Calculated properties

[PET-OMat-S (machine-learned potential)] SrPdAuSiGe (C2): highest zone-center phonon frequency of the computed cell = 280.5 1/cm, SrPdAuSi2–SrPdAuGe2 mixing energy (I-4m2 endmembers as reference) = -0.301 meV/atom
[r2SCAN+D3(BJ)] Ag2TeI6 (R-3): lowest q = 0 optical phonon frequency ν_opt (minus sign if imaginary) = 21.71 1/cm
[HSE06+BSE] Ca2ClO3Sc (No. 129), on the lattice of Sr2ScO3Cl: n at 589 nm including e–h interaction = 1.995
[GGA-PBEsol] AuNi2Sn2 (No. 156), at 3 GPa: cell volume per atom = 16 Å^3/atom
[MACE-MPA-0 (machine-learned potential)] Ta2Se3 (P21/m), +1.2% biaxial strain in the (100) plane: cell volume per atom = 21 Å^3/atom
[PET-OMAD-S (machine-learned potential)] C3TaTi5 (No. 157): VRH shear modulus G = 72.69 GPa, modulus of elasticity (Hill average) = 187.3 GPa, elastic stiffness c11 = 335.8 GPa, elastic stiffness c12 = 72.77 GPa, elastic stiffness c13 = 58.62 GPa, elastic stiffness c33 = 281.4 GPa
[r²SCAN] BeO2Zn (No. 122), +1% biaxial strain in the (100) plane: calculated Eg = 3.3 eV
[HSE06+D3(BJ)] S2Se4SnZr2 (No. 5): calculated Eg = 0.4 eV